Calculated properties

With HSE06-D3(BJ)//r2SCAN+rVV10, we obtain for the etch step (*Si)2SiF2 + H2O(g) → (*Si)SiF2(OH) + *SiH (H2O breaking the Si-Si back bond; once the site has reacted with 1 HF) on Si(111) with every top Si atom bearing a single H (cell area 1.15 nm²) (remark: r2SCAN+rVV10 missed its lab check on barriers) a forward activation barrier starting from the adsorbed reactant of 1.27 eV, a transition-state energy relative to the separated reactants of 1.07 eV, an activation energy of the reverse reaction of 1.70 eV and an effective activation energy E_a,eff (largest uphill climb from any state to a later one) of 1.27 eV.
Calculations on the etch step (*NH)3SiF + HF(g) + H2O(g) → (*NH)2SiF2 + *NH2 + H2O(g) (HF breaking the Si-N back bond, with H2O as the proton's relay; NH in place of three of the site's O neighbours) on OH-terminated α-cristobalite SiO2(101) (4.9 single silanols/nm²) (cell area 1.63 nm²) with r2SCAN+rVV10 (remark: this method missed its lab check on barriers; a lower path may exist) yield a forward activation barrier starting from the adsorbed reactant of 1.22 eV, a transition-state energy relative to the separated reactants of -0.11 eV and a reverse barrier from an intermediate of 1.13 eV.